Calculated properties

With TASK on r2SCAN+rVV10 geometries, we obtain for 2H-MoTe2:Ta (P63/mmc, 12.5% Mo-site substitution, [Ta] = 1.6×10²¹ cm⁻³) (layered crystal in bulk form, neutral dopant superlattice, r2SCAN+rVV10 cell parameters of the undoped host, SOC excluded) (remark: not checked against measurements) a total magnetization per dopant atom of 0.39 μB.
With TASK on r2SCAN geometries, we obtain for crystalline silicon (Fd-3m) with 7.7×10²⁰ cm⁻³ of manganese impurities occupying 1.56% of the lattice sites (periodic doping, neutral charge state, lattice vectors held at pristine r2SCAN values, -43m symmetry at the dopant, SOC off) (remark: not checked against measurements; its carriers are neither clearly free nor bound) a total magnetization per dopant atom of 3 μB, a μ(Mn) of 3.77 μB and a mag. moment on the atoms bonded to Mn of -0.42 μB.
With LAK on r2SCAN+rVV10 geometries, we obtain for γ-InSe (R3m) with 2 at.% of the Se sublattice occupied by N (3.4×10^20 cm^-3) (bulk layered crystal, periodic neutral dopants, site beside 3 In (lower half of its layer, along z), undoped r2SCAN+rVV10 lattice, site symmetry 3m, no SOC) (remark: not checked against measurements; another form is close in energy, and other methods may prefer it; its carriers are neither clearly free nor bound) a total magnetization per dopant atom of 0.98 μB, a μ(N) of 0.40 μB and a mag. moment on the atoms bonded to N of -0.03 μB.
Calculations on 2H-phase MoTe2 (P63/mmc) with 1.56% N-for-Te substitution (dopant concentration 4.1×10²⁰ cm⁻³) (layered crystal in bulk form, neutral dopant superlattice, r2SCAN+rVV10 cell parameters of the undoped host, SOC excluded) with TASK on r2SCAN+rVV10 geometries (remark: not checked against measurements; its carriers are neither clearly free nor bound) yield a total magnetization per dopant atom of 0.93 μB, a μ(N) of 0.13 μB and a mag. moment on the atoms bonded to N of -0.07 μB.